Simulation summary

## I$_{6}$InNiTl [P$\bar{1}$, No. 2]
r²SCAN+U results
V/N: 46.4 Å3/atom

## Al$_{15}$Fe$_{32}$SiV$_{16}$ [Im$\bar{3}$m, No. 229]
r2SCAN results
crystallographic density D$_{x}$: 6.99 g/cm3
E$_{compound}$ − E$_{competing}$ phases: 1 meV atom⁻¹
cohesive energy (E$_{coh}$): 4.68 eV/atom
total density of states (TDOS) at E$_{F}$: 0.09 per eV per atom

## Ba$_{3}$Bi$_{2}$Se$_{6}$ [C2/m, No. 12], spin polarisation off
r2SCAN results
theoretical E$_{gap}$: 2.03 eV

## InMo$_{2}$O$_{6}$ [C2/m, No. 12]
r2SCAN results
theoretical E$_{gap}$: 0.00 eV

## Mn2Nb5O4 [I4/mmm]
r2SCAN results
magnetization M: 0.00 Bohr magnetons per atom

## AgBi$_{2}$S$_{6}$Ta [P2$_{1}$, No. 4]
r²SCAN+rVV10 results
E$_{f}$: -0.60 eV/atom

## SSb$_{2}$Te$_{2}$ [R$\bar{3}$m, No. 166], (0001) surface plane
r²SCAN+rVV10 results
specific surface energy: 0.16 J m⁻²

## BeSi$_{3}$Th$_{2}$ [Fmmm, No. 69]
the RPA on the volume (on r²SCAN's orbitals) results
V$_{0}$ (RPA): 19.35 Å3/atom

## AlN$_{4}$PZn$_{2}$ [Pc, No. 7]
r²SCAN+rVV10 results
crystallographic density D$_{x}$: 4.91 g/cm3
cohesive energy (E$_{coh}$): 4.65 eV/atom

## Ca$_{3}$O$_{5}$Ti [P4/mbm, No. 127]
r2SCAN results
V/N: 12.8 Å3/atom

## BaSb$_{2}$Sn$_{2}$ [Pnma, No. 62]
r²SCAN+rVV10 results
modulus of rigidity: 20 GPa
Young's modulus: 51 GPa

## ClCrS [I4$_{1}$/a, No. 88]
r²SCAN+rVV10 results
magnetization M: 1.00 Bohr magnetons per atom

## Ba3Ru2P4 [P-1]
r2SCAN results
E$_{f}$: -1.10 eV/atom

## FeGa2S5 [Pmn21]
r²SCAN+rVV10 results
crystallographic density D$_{x}$: 4.03 g/cm3
E$_{compound}$ − E$_{competing}$ phases: 42 meV atom⁻¹
cohesive energy (E$_{coh}$): 3.98 eV/atom

## F$_{7}$GaHf [Fddd, No. 70]
r²SCAN+rVV10 results
crystallographic density D$_{x}$: 5.79 g/cm3
E$_{compound}$ − E$_{competing}$ phases: 20 meV atom⁻¹
cohesive energy (E$_{coh}$): 5.35 eV/atom

## Ba$_{2}$Sb$_{2}$Te$_{5}$ [Pbam, No. 55]
r2SCAN results
crystallographic density D$_{x}$: 5.63 g/cm3
E$_{compound}$ − E$_{competing}$ phases: 5 meV atom⁻¹
cohesive energy (E$_{coh}$): 3.29 eV/atom